First-principles data

When the etch step (*Si)SiF3 → *SiF + SiF2(g) (SiF2 leaving; once the site has reacted with 2 HF) on Si(100)-(2×1), with one H on each dimer atom (1.18 nm² cell) is calculated with r2SCAN+rVV10 (remark: this method missed its lab check on barriers), the forward activation energy is 2.21 eV, the reverse activation energy from the adsorbed products is 0.31 eV and the overall barrier including desorption (largest rise from any state to a later one) is 2.27 eV.